According to r2SCAN+rVV10, CsSnBr3 [Imma, No. 74] has an energy of formation of -1.35 eV/atom. According to r2SCAN+rVV10, Sr2H2IBr [P4/nmm] has a density of 4.48 g/cm³, an energy above competing phases of 1 meV/atom and a cohesive energy of 3.43 eV/atom. At the PBEsol level, Ni2CuBe2Si [P-3m1, No. 164] shows a phonon-limited resistivity at 300 K along the best direction of 7.91 μΩ cm, a ratio of the highest to the lowest resistivity by direction of 1.43, a phonon-limited resistivity at 77 K by Ziman's formula of 1.07 μΩ cm, a rise of the phonon-limited resistivity with temperature at 300 K of 0.40 % per K, a Drude lifetime of the electrons at 300 K of 11.5 fs and a plasma energy in PBEsol of 6.97 eV. According to r2SCAN, KNa2B3O6 [P1, No. 1] has a static permittivity of 6.8.